DFT results

Task: estimate the PBEsol result for hexagonal Rh3CaGe2 in P6/mmm, No. 191 (-2% strain applied along the [0001] axis) (remark: doubtful: the k-mesh, or the interpolation on it, may be too coarse).
Answer: mean density of states in a window of roughly ±0.2 eV centred on E_F 0.309 states/eV per atom